[DFT (r2SCAN)] PtCo2 (Pnma): net magnetization = 1.4 Bohr magnetons per atom